DFT results

bare Cu(111), surface Cu atom (bonded to 9 Cu, and to N of the adsorbate; 0.2 Å above the adsorbate-free surface's top heavy atom; one of 3 alike) beside reacted Sn(NMe2)4 (split into C6H18N3Sn (on Cu) and C2H6N (on Cu)), coverage 0.67 per nm²
functional: r2SCAN on r2SCAN+rVV10 geometries
remark: other products may be lower
net Bader charge of the copper atom in the ground state: 0.18 e
Bader charge on Cu in the core-hole state, including the charge of the hole: 0.67 e
spread of the Cu 2p3/2 initial-state shifts across like atoms (highest minus lowest): 0.07 eV